{"compound": "monoclinic La2CoRuO6", "space_group": "P21/c, no. 14", "method": "r2SCAN+U", "remark": "the magnetic order is undecided", "largest atomic magnetic moment [μ_B]": 2.56}